- BaWN$_3$ (No. 12): HSE06 computed smallest direct gap 2.197 eV
- FeZnSn$_2$O$_6$ (No. 146), neutral O vacancy (VO) (site 1 of 2), periodic cell with 40 atoms: r2SCAN mean outward shift of the defect site's first shell of neighbours 0.026 Å, largest shift of a host atom 0.260 Å